With MACE-MPA-0 (machine-learned potential), we obtain for Ta2Nb3TiC6 (space group No. 156) a volume of 11 Å³ per atom.